crystal  symmetry  case  functional  formation energy [eV per atom]
Ga5Al3As8  R3m  R3m order with 25% unlike pairs  SevenNet-l3i5 (machine-learned potential)  -0.41
monoclinic Ca₃Sr₃Si₁₀  C2, #5  -  PET-OMat-S (machine-learned potential)  -0.34
hexagonal SiTe₂  P6₃/mmc, #194  -  BEEF-vdW  0.31
tetragonal Pt₅La₂Si₂  P4/mmm, #123  -  SevenNet-0 (machine-learned potential)  -1.02